DFT results

Within r2SCAN on PBEsol geometries, a-Cu₈₀C₂₀ (melted and then quenched) (remark: some light atoms bonded to each other; not fully relaxed; a learned potential made the glass) is found to have a Cu share of the Fermi-level PDOS (approx.) of 89 % and a C share of the Fermi-level PDOS (approx.) of 11 %.
Within r2SCAN on PBEsol geometries, sulfur atoms randomly occupying nitrogen lattice sites in tantalum heminitride (space group P3̄m1) (concentration 36% on the nitrogen sublattice, 12.1 per 100 sites overall) is found to have an approx. Ta share of PDOS(EF) of 95 %, an approx. N share of PDOS(EF) of 3 % and an approx. S share of PDOS(EF) of 2 %.
Within r2SCAN on PBEsol geometries, randomly placed interstitial O atoms in WSi2 (space group I4/mmm) (3.2 per 100 lattice sites) is found to have an approx. W share of PDOS(EF) of 80 %, an approx. Si share of PDOS(EF) of 19 % and an approx. O share of PDOS(EF) of 1 %.
Randomly placed P atoms on Si sites in CoSi (space group P213) (3.1 per 100 lattice sites, or 6% of the Si sites) was studied in r2SCAN on PBEsol geometries, where its approx. Co share of PDOS(EF) equals 94 %, its approx. Si share of PDOS(EF) equals 5 % and its approx. P share of PDOS(EF) equals 1 %.
Hydrogen atoms randomly occupying nitrogen lattice sites in titanium mononitride (space group Fm3̄m) (concentration 24% on the nitrogen sublattice, 12.0 per 100 sites overall) was studied in r2SCAN on PBEsol geometries, where its approx. Ti share of PDOS(EF) equals 93 %, its approx. N share of PDOS(EF) equals 7 % and its approx. H share of PDOS(EF) equals 0.0 %.
amorphous Sc20Al80 (melt-quenched) was studied in r2SCAN on PBEsol geometries (remark: a learned potential made the glass), where its Sc share of the Fermi-level PDOS (approx.) equals 65 % and its Al share of the Fermi-level PDOS (approx.) equals 35 %.
Sulfur atoms randomly occupying nitrogen lattice sites in hafnium mononitride (space group Fm3̄m) (concentration 6% on the nitrogen sublattice, 2.9 per 100 sites overall) was studied in r2SCAN on PBEsol geometries, where its approx. Hf share of PDOS(EF) equals 83 %, its approx. N share of PDOS(EF) equals 16 % and its approx. S share of PDOS(EF) equals 1 %.
a-Ru₈₀O₂₀ (melted and then quenched) was studied in r2SCAN on PBEsol geometries (remark: a learned potential made the glass), where its Ru share of the Fermi-level PDOS (approx.) equals 96 % and its O share of the Fermi-level PDOS (approx.) equals 4 %.
Sulfur atoms randomly occupying carbon lattice sites in tungsten monocarbide (space group P6̄m2) (concentration 6% on the carbon sublattice, 2.9 per 100 sites overall) was studied in r2SCAN on PBEsol geometries, where its approx. W share of PDOS(EF) equals 99 %, its approx. C share of PDOS(EF) equals 1 % and its approx. S share of PDOS(EF) equals 0.0 %.
Within r2SCAN on PBEsol geometries, N atoms dispersed at random in the lattice interstices of copper dialuminide (space group I4/mcm) (defect-to-lattice-site ratio 2.9:100) is found to have an approx. Cu share of PDOS(EF) of 54 %, an approx. Al share of PDOS(EF) of 43 % and an approx. N share of PDOS(EF) of 3 %.
Randomly placed Cu vacancies in CuAl (space group C2/m) (6.0 per 100 lattice sites, or 12% of the Cu sites) was studied in r2SCAN on PBEsol geometries, where its approx. Al share of PDOS(EF) equals 30 % and its approx. Cu share of PDOS(EF) equals 70 %.
a-ScSi (melted and then quenched) was studied in r2SCAN on PBEsol geometries (remark: a learned potential made the glass), where its Sc share of the Fermi-level PDOS (approx.) equals 88 % and its Si share of the Fermi-level PDOS (approx.) equals 12 %.
Within r2SCAN on PBEsol geometries, randomly distributed Al vacancies in niobium trialuminide (space group I4/mmm) (DO22 structure, 12.0 defects/100 lattice sites = 16% of Al positions) (remark: the lattice partly rebuilt itself on relaxing; a cell changed shape, which a film might not allow; not fully relaxed) is found to have an approx. Al share of PDOS(EF) of 10 % and an approx. Nb share of PDOS(EF) of 90 %.
Within r2SCAN on PBEsol geometries, randomly placed Mo vacancies in Al8Mo3 (space group C2/m) (6.1 per 100 lattice sites, or 22% of the Mo sites) is found to have an approx. Al share of PDOS(EF) of 21 % and an approx. Mo share of PDOS(EF) of 79 %.
a-AuAl (melted and then quenched) was studied in r2SCAN on PBEsol geometries (remark: a learned potential made the glass), where its Au share of the Fermi-level PDOS (approx.) equals 75 % and its Al share of the Fermi-level PDOS (approx.) equals 25 %.
Within r2SCAN on PBEsol geometries, N atoms dispersed at random in the lattice interstices of wolfram (space group Im3̄m) (defect-to-lattice-site ratio 12.0:100) is found to have an approx. W share of PDOS(EF) of 98 % and an approx. N share of PDOS(EF) of 2 %.